With r2SCAN+rVV10, we obtain for the reaction Te (adatom) + As (top layer) → Te (top layer) + As (adatom) (incorporation of an adatom) on bare GaAs(110) (A = 1.35 nm² per surface cell) a mean length of the bonds between the tellurium adatom and neighbouring substrate atoms of 2.71 angstrom and an avg. Te-host bond distance (top-layer site) of 2.76 angstrom.